First-principles data

At the r2SCAN+rVV10 level, LiCuTe (F-43m) shows a density of 5.57 g/cm³, an energy above competing phases of 84 meV/atom and a cohesive energy of 3.29 eV/atom.

According to r2SCAN+U, BiCo2F9 (C2) has a density of 5.02 g/cm³ and an energy above competing phases of 44 meV/atom.

At the PBE level, hexagonal HoV2B6 (P6/mmm) shows a density of 6.81 g/cm³, an energy above competing phases of 25 meV/atom and a states at Fermi level of 0.29 per eV per atom.

At the r²SCAN level, tetragonal Bi2InO4I (P4/mmm) shows a density of 8.36 g/cm³, an energy above competing phases of 39 meV/atom and a cohesive energy of 3.81 eV/atom.

At the r²SCAN level, cubic Sr2PtGeO6 (Fm-3m) shows a density of 7.60 g/cm³, an energy above competing phases of 131 meV/atom and a cohesive energy of 4.99 eV/atom.

According to r2SCAN+U, monoclinic ScCrF5 (C2/c) has a density of 3.08 g/cm³ and an energy above competing phases of 28 meV/atom.

At the r²SCAN level, TlTaO3 (R3m) shows a density of 10.70 g/cm³, an energy above competing phases of 92 meV/atom and a cohesive energy of 6.10 eV/atom.

At the PBE level, rhombohedral Zr2Fe3Sn (R-3m) shows a density of 7.98 g/cm³, an energy above competing phases of 76 meV/atom, a cohesive energy of 5.31 eV/atom and a states at Fermi level of 0.49 per eV per atom.

According to r²SCAN, rhombohedral Li2Y3CuGe3 (R3m) has a density of 5.19 g/cm³, a cohesive energy of 4.19 eV/atom and a states at Fermi level of 0.132 per eV per atom.

At the r²SCAN level, orthorhombic Li2GeS3 (Fdd2) shows a density of 2.50 g/cm³, an energy above competing phases of -16 meV/atom and a cohesive energy of 3.67 eV/atom.

At the r²SCAN level, Sr2Hg4TlSn (P4/mmm) shows a density of 9.84 g/cm³, an energy above competing phases of 43 meV/atom, a cohesive energy of 1.78 eV/atom and a states at Fermi level of 0.44 per eV per atom.

At the r2SCAN+rVV10 level, rhombohedral Li2EuBe2Ge2 (R-3m) shows a density of 4.73 g/cm³, an energy above competing phases of 20 meV/atom, a cohesive energy of 3.50 eV/atom and a states at Fermi level of 0.40 per eV per atom.

At the PBE level, Rb4CrS4 (P-421c) shows a density of 2.85 g/cm³, an energy above competing phases of -45 meV/atom and a cohesive energy of 3.15 eV/atom.

According to r²SCAN, tetragonal RbLi2Au2 (I4/mmm) has a density of 6.87 g/cm³, a cohesive energy of 2.51 eV/atom and a states at Fermi level of 0.38 per eV per atom.

According to r2SCAN+rVV10, cubic CsRb3AuI3 (Pm-3m) has a density of 4.06 g/cm³, an energy above competing phases of 64 meV/atom and a cohesive energy of 2.74 eV/atom.

According to r²SCAN, hexagonal ReB2 (P63/mmc) has a density of 12.67 g/cm³, a cohesive energy of 7.10 eV/atom and a states at Fermi level of 0.20 per eV per atom. Experimentally, ReB2 (P63/mmc) has a density of 12.68 g/cm³ (hexagonal, theoretical density).